Simulation summary

| Formula | Symmetry | System | Functional | Remark | Density of states within about 0.2 eV of the Fermi energy [states/eV per atom] |
|---|---|---|---|---|---|
| tetragonal YNbSn(100) surface | P4/nmm | film thickness 10.4 Å | r2SCAN+rVV10 | doubtful | 0.767 |
| HfNbNiSi2 | C2/m | (010) surface, 5.7 Å film | DFT (r2SCAN) | - | 0.786 |
| tetragonal RhPd4Zn5(101) surface | P4/mmm | film thickness 11.9 Å | DFT-PBEsol | - | 0.339 |
| trigonal TiWP2(11-20) surface | P-3m1 | film thickness 11.2 Å | r2SCAN+SOC | - | 0.629 |